Simulation summary

With r²SCAN+rVV10, we obtain for MeCHO adsorbed on amorphous SiO2 with 2.1 OSiMe3 and 2.1 OH per nm² (coverage 0.69 per nm², reacted: C3H7O (with CH3 from the surface, on Si)) (remark: not checked against measurements; one small patch, and a learned potential made the glass; the surface is metastable, as it has a lower form; other products may be lower) a reactive adsorption energy from the gas (negative if exothermic) of -1.87 eV.
With vdW-DF2, we obtain for AlCl3 adsorbed on bare Ni(111) (coverage 1.20 per nm², reacted: split into AlCl2 (on Ni) and Cl (on Ni), 1 Al-Cl bond opened) (remark: the same calculation in r2SCAN+rVV10 missed its lab check; counts from the monomer, though the vapour can be largely dimers; other products may be lower) a reactive adsorption energy from the gas (negative if exothermic) of -1.10 eV.
With vdW-DF2, we obtain for clean NiSi(010) with adsorbed WOCl₄, face indexed in Pnma with b the shortest axis (coverage 0.89 per nm², reacted: split into WOCl3 (on Ni and Si) and Cl (on Si), 1 W-Cl bond opened) (remark: not checked against measurements; the thin slab distorts; the surface is metastable, as it has a lower form; other products may be lower) a reactive adsorption energy from the gas (negative if exothermic) of -2.25 eV.
Calculations on clean p(2×2) Si(100) with tilted (buckled) surface dimers and adsorbed CF₃ (coverage 0.85 per nm², reacted: split into CF2 (on Si) and F (on Si), 1 C-F bond opened) with ωB97M-V//r²SCAN+rVV10 (remark: the same calculation in r2SCAN+rVV10 missed its lab check; other products may be lower) yield a reactive adsorption energy from the gas (negative if exothermic) of -4.24 eV.
With r²SCAN+rVV10, we obtain for HCl on θ = 0.5 ML O (threefold hollows, 2×1) on Mo(110) (coverage 0.89 per nm², reacted: split into Cl (on Mo) and H (on Mo), 1 Cl-H bond opened) (remark: not checked against measurements; other products may be lower) a reactive adsorption energy from the gas (negative if exothermic) of -2.14 eV.
Calculations on fluorinated α-Al₂O₃(11̄02) (8.2 nm⁻² terminal F, 8.2 nm⁻² bridging F) with adsorbed SiCl₄ (coverage 0.82 per nm², reacted: split into SiCl3 (on F) and Cl (on Al), 1 Si-Cl bond opened) with HSE06-D3//r²SCAN+rVV10 (remark: not checked against measurements; the surface is metastable, as it has a lower form; other products may be lower) yield a reactive adsorption energy from the gas (negative if exothermic) of -1.96 eV.
Calculations on WOCl₄ on clean Co(0001) (coverage 1.19 per nm², reacted: split into WOCl3 (on Co) and Cl (on Co), 1 W-Cl bond opened) with r²SCAN+rVV10 (remark: this method missed its lab check; other products may be lower) yield a reactive adsorption energy from the gas (negative if exothermic) of -4.00 eV.
Calculations on B2H6 adsorbed on bare amorphous InGaZnO4 (coverage 0.86 per nm², reacted: split into B2H5 (on O) and H (on O), 1 B-H bond opened) with rev-vdW-DF2//r²SCAN+rVV10 (remark: not checked against measurements; electrons probably enter the slab's conduction band, so it's sensitive to the cell and method; one small patch, and a learned potential made the glass; other products may be lower) yield a reactive adsorption energy from the gas (negative if exothermic) of -1.62 eV.
With HSE06-D3//r²SCAN+rVV10, we obtain for SF₆ on the hydroxylated (0001) surface of hexagonal La₂O₃ carrying 10.0 OH groups per nm² (coverage 0.83 per nm², reacted: split into SF4 (unbound) and 2 × F (on La), 2 S-F bonds opened) (remark: not checked against measurements; one of several forms of this termination; the surface is metastable, as it has a lower form; other products may be lower) a reactive adsorption energy from the gas (negative if exothermic) of -1.74 eV.
Calculations on XeF₂ on the 2×1 reconstructed Ge(100) surface terminated by one H per dimer atom (coverage 0.78 per nm², reacted: split into Xe (unbound) and 2 × F (on Ge), 2 Xe-F bonds opened) with ωB97M-V//r²SCAN+rVV10 (remark: not checked against measurements; other products may be lower) yield a reactive adsorption energy from the gas (negative if exothermic) of -5.71 eV.
With r²SCAN+rVV10, we obtain for hexafluoroacetylacetone (enol) adsorbed on hydroxylated monoclinic HfO2(-111), with 2.3 terminal OH and 2.3 bridging OH per nm² (coverage 0.76 per nm², reacted: split into C5HO2F6 (on Hf) and H (on O), 1 O-H bond opened) (remark: not checked against measurements; other products may be lower) a reactive adsorption energy from the gas (negative if exothermic) of -2.26 eV.
With rev-vdW-DF2, we obtain for HfCp2Cl2 adsorbed on bare W(110) (coverage 0.88 per nm², reacted: split into HfC10H9Cl (on W), H (on W) and Cl (on W), 1 Hf-Cl and 1 C-H bonds opened) (remark: the same calculation in r2SCAN+rVV10 missed its lab check; other products may be lower) a reactive adsorption energy from the gas (negative if exothermic) of -3.53 eV.